Calculated properties

anatase TiO2, N interstitial migration, path: the lowest for long-range travel, charge +3 by DFT (r2SCAN) (remark: not checked against measurements) → Em(ΔV/V0 = -1.5%, hydrostatic strain) 1.622 eV, Em(ΔV/V0 = +1.5%, hydrostatic strain) 1.610 eV, diffusion barrier at -2% equibiaxial strain in the (001) plane 1.542 eV, diffusion barrier at +2% equibiaxial strain in the (001) plane 1.670 eV, activation energy for migration in the most favorable orientation, uniaxially stressed along [100] to -1% strain 1.546 eV, activation energy for migration in the most favorable orientation, uniaxially stressed along [100] to +1% strain 1.553 eV